Computed values

Formula	Space group	Case	Method	Remark	Result
SrCaFeGeO6	F-43m	on the lattice of SrCaFeSnO6	r2SCAN meta-GGA	-	mean distance to the closest neighbouring atom 2.113 Å; avg. NN distance at the Ge site (6 neighbors) 1.940 Å
HfCoSi	R-3m, #166	same cell size and shape as VCoSi	r2SCAN meta-GGA	-	mean distance to the closest neighbouring atom 2.292 Å; avg. NN distance at the Hf site (10 neighbors) 2.635 Å
CaMoMnP2	I-4m2, #119	same cell size and shape as CaCrMnP2	GGA-PBEsol	-	mean distance to the closest neighbouring atom 2.459 Å; avg. NN distance at the Mo site (4 neighbors) 2.335 Å
Ti2CuAl3	P63/mmc, #194	sheared by +1.2% between the [11-20] and [0001] axes	GGA-PBEsol	-	mean distance to the closest neighbouring atom 2.575 Å; minimum distance from Ti to its nearest neighbors 2.798 Å; longest Ti bond length in the first coordination shell 3.181 Å
Sc4C3	I-43d, #220	+1.5% biaxial strain parallel to (001), zero out-of-plane strain	HSE06 hybrid DFT	-	mean distance to the closest neighbouring atom 2.251 Å; minimum distance from Sc to its nearest neighbors 2.250 Å; longest Sc bond length in the first coordination shell 2.264 Å
Se2Br	C2/m, #12	same cell size and shape as Se2Cl	rev-vdW-DF2	-	mean distance to the closest neighbouring atom 2.582 Å; avg. NN distance at the Br site (2 neighbors) 2.742 Å
H4FeO2Br2	C2/m	spins up-down-up-down	GGA-PBEsol	-	mean distance to the closest neighbouring atom 1.391 Å
TaNb2WS8	Imm2, #44	same cell size and shape as TaNb2WSe8	r2SCAN+rVV10	-	mean distance to the closest neighbouring atom 2.483 Å; avg. NN distance at the S site (3 neighbors) 2.493 Å
Pt2Co2GeSi3	Pm	+5.4% shear strain between [001] and [010]	r2SCAN meta-GGA	-	mean distance to the closest neighbouring atom 2.312 Å; minimum distance from Si to its nearest neighbors 2.250 Å; longest Si bond length in the first coordination shell 2.845 Å
Sr2LaFe3O9	P-3m1, #164	+1% biaxial strain parallel to (0001), zero out-of-plane strain	r2SCAN meta-GGA	-	mean distance to the closest neighbouring atom 2.094 Å; minimum distance from Fe to its nearest neighbors 1.932 Å; longest Fe bond length in the first coordination shell 1.944 Å
Zr2Nb2CN	P3m1	on the lattice of Ta2Nb2CN	r2SCAN meta-GGA	-	mean distance to the closest neighbouring atom 2.173 Å; avg. NN distance at the Zr site (3 neighbors) 2.233 Å
BaSrZn2Sn2	P-3m1, #164	-2.4% biaxial strain parallel to (0001), zero out-of-plane strain	r2SCAN meta-GGA	-	mean distance to the closest neighbouring atom 2.927 Å; minimum distance from Zn to its nearest neighbors 2.624 Å; longest Zn bond length in the first coordination shell 2.624 Å
Sn3Mg2Se2Te3	Immm, #71	+1.5% biaxial strain parallel to (001), zero out-of-plane strain	HSE06 hybrid DFT	-	mean distance to the closest neighbouring atom 2.930 Å; minimum distance from Te to its nearest neighbors 3.022 Å; longest Te bond length in the first coordination shell 3.195 Å
HfNiSi3	P2/m, #10	+1.6% biaxial strain parallel to (100), zero out-of-plane strain	r2SCAN meta-GGA	-	mean distance to the closest neighbouring atom 2.337 Å; minimum distance from Ni to its nearest neighbors 2.174 Å; longest Ni bond length in the first coordination shell 2.248 Å
BeCu2PbSe4	Ama2, #40	sheared by +4.5% between the [010] and [001] axes	r2SCAN meta-GGA	-	mean distance to the closest neighbouring atom 2.361 Å; minimum distance from Se to its nearest neighbors 2.255 Å; longest Se bond length in the first coordination shell 2.464 Å
GeGaBiSe	P3m1, #156	same cell size and shape as GeGaSbSe	r2SCAN+D3(BJ)	-	mean distance to the closest neighbouring atom 2.494 Å; avg. NN distance at the Bi site (3 neighbors) 2.663 Å
V4CuNi3	Fmm2, #42	+1.5% biaxial strain parallel to (001), zero out-of-plane strain	r2SCAN meta-GGA	-	mean distance to the closest neighbouring atom 2.506 Å; minimum distance from Cu to its nearest neighbors 2.512 Å; longest Cu bond length in the first coordination shell 2.664 Å
Y2Si2O7	P21/m	+2.25% shear strain between [001] and [010]	r2SCAN meta-GGA	-	mean distance to the closest neighbouring atom 1.726 Å; minimum distance from O to its nearest neighbors 1.607 Å; longest O bond length in the first coordination shell 1.679 Å
IrNTe	P21/c, #14	-	r2SCAN meta-GGA	doubtful: two programs disagree under PBEsol	mean distance to the closest neighbouring atom 2.088 Å
Na3Mn2AsO6	C2/m, #12	same cell size and shape as Na3Mn2SbO6	HSE06 hybrid DFT	-	mean distance to the closest neighbouring atom 2.062 Å; avg. NN distance at the As site (6 neighbors) 1.885 Å
SnAsS3	R-3, #148	same cell size and shape as SnPS3	r2SCAN+rVV10	-	mean distance to the closest neighbouring atom 2.305 Å; avg. NN distance at the As site (4 neighbors) 2.228 Å
ZrNi2Sn	P63/mmc	on the lattice of ZrNi2Ge	r2SCAN meta-GGA	-	mean distance to the closest neighbouring atom 2.499 Å; avg. NN distance at the Sn site (6 neighbors) 2.450 Å
MgCd3Zn2S6	P3m1, #156	same cell size and shape as MgCd3Zn2Se6	GGA-PBEsol	-	mean distance to the closest neighbouring atom 2.527 Å; avg. NN distance at the S site (4 neighbors) 2.564 Å
HfTiIr2Co2Ga2	P-4m2, #115	same cell size and shape as HfMnIr2Co2Ga2	GGA-PBEsol	-	mean distance to the closest neighbouring atom 2.577 Å; avg. NN distance at the Ti site (8 neighbors) 2.558 Å
CoPtAgCu	Pmm2, #25	same cell size and shape as CoNiAgCu	r2SCAN meta-GGA	-	mean distance to the closest neighbouring atom 2.527 Å; avg. NN distance at the Pt site (12 neighbors) 2.625 Å
MnAs2O6	P-31m, #162	spin spiral, turn angle 120°	GGA-PBEsol	-	mean distance to the closest neighbouring atom 1.891 Å
Ca2TiSnPN3	Pm, #6	+2.4% biaxial strain parallel to (001), zero out-of-plane strain	HSE06 hybrid DFT	-	mean distance to the closest neighbouring atom 2.199 Å; minimum distance from Ca to its nearest neighbors 2.409 Å; longest Ca bond length in the first coordination shell 2.866 Å
Tl2BaPtO4	I-4m2, #119	same cell size and shape as K2BaPtO4	r2SCAN meta-GGA	-	mean distance to the closest neighbouring atom 2.238 Å; mean first-shell distance at the Tl site 2.736 Å
SrCdYTaO6	F-43m, #216	same cell size and shape as SrMgYTaO6	HSE06 hybrid DFT	-	mean distance to the closest neighbouring atom 2.085 Å; avg. NN distance at the Cd site (6 neighbors) 2.046 Å
hexagonal Sb2Te	P-3m1, #164	sheared by +1.5% between the [11-20] and [1-100] axes	r2SCAN+D3(BJ)	-	mean distance to the closest neighbouring atom 2.972 Å; minimum distance from Te to its nearest neighbors 2.993 Å; longest Te bond length in the first coordination shell 3.170 Å
Ba2RuFeO6	Fm-3m, #225	+1.5% [111] uniaxial strain, lateral dimensions fixed	r2SCAN meta-GGA	-	mean distance to the closest neighbouring atom 2.165 Å; minimum distance from Ba to its nearest neighbors 2.841 Å; longest Ba bond length in the first coordination shell 2.871 Å
RbHg2ScTe4	I222, #23	sheared by +0.75% between the [010] and [100] axes	HSE06 hybrid DFT	-	mean distance to the closest neighbouring atom 2.837 Å; minimum distance from Hg to its nearest neighbors 2.656 Å; longest Hg bond length in the first coordination shell 2.659 Å